First-principles data

According to DFT (r2SCAN), SrAu$_6$Si$_2$ in P4/mmm has an Au 5d PDOS per atom integrated over occupied states of 9.7, a centre of gravity of the occupied Au 5d states with respect to the Fermi energy of -4.76 eV, a Si 3p PDOS per atom integrated over occupied states of 3.3 and a centre of gravity of the occupied Si 3p states with respect to the Fermi energy of -3.98 eV. According to r²SCAN+rVV10, trigonal C4H6EuN3O7 in P3_221, no. 154 has a Eu 5d PDOS per atom integrated over occupied states of 1.2, an occupied Eu 5d band center relative to the valence band maximum of -3.39 eV, a Eu 4f PDOS per atom integrated over occupied states of 6.2, an occupied Eu 4f band center relative to the valence band maximum of -0.87 eV, a C 2p PDOS per atom integrated over occupied states of 2.2 and an occupied C 2p band center relative to the valence band maximum of -5.41 eV. At the r²SCAN+rVV10 level, Ta$_2$PdSe$_4$S$_2$ in C2/m shows a Pd 4d PDOS per atom integrated over occupied states of 8.9, a centre of gravity of the occupied Pd 4d states with respect to the Fermi energy of -3.47 eV, a Ta 5d PDOS per atom integrated over occupied states of 3.7, a Se 4p PDOS per atom integrated over occupied states of 4.3, a centre of gravity of the occupied Se 4p states with respect to the Fermi energy of -3.33 eV and a S 3p PDOS per atom integrated over occupied states of 4.4. According to r²SCAN+rVV10, Cs2AgSbI6 in Fm-3m has a Cs 5p PDOS per atom integrated over occupied states of 6.0, an occupied Cs 5p band center relative to the valence band maximum of -8.39 eV, an Ag 4d PDOS per atom integrated over occupied states of 9.8, an occupied Ag 4d band center relative to the valence band maximum of -3.81 eV, a Sb 5s PDOS per atom integrated over occupied states of 2.0 and an occupied Sb 5s band center relative to the valence band maximum of -8.82 eV.